We ran PET-OMat-S (machine-learned potential) on a titanium-on-tin substitution in CdI2-type tin diselenide (sublattice concentration 1/9) (remark: doubtful: it includes the strain energy of another functional's geometry) and found that its substitutional energy is -1.81 eV.
When a (110)-oriented CaMgY2 surface in No. 123 (7.9 Å thick) is calculated with HSE12s, the work function Φ is 3.08 eV.
When a palladium-on-cobalt substitution (site 2 of 2) in FeCo3Al4 in No. 123 (sublattice concentration 1/12) is calculated with PBEsol+DMFT, the highest long-lived on-site d-electron moment in the paramagnetic (PM) phase is 0.444 μB and the largest unscreened (instantaneous) d-shell local moment is 1.668 μB.
We ran rev-vdW-DF2 on a neutral missing gallium atom (site 2 of 3) in YCu6Ga6 in No. 12 (26-atom cell, μi = μi(pure element)) (remark: doubtful: it includes the strain energy of another functional's geometry) and found that its E_form is 1.25 eV.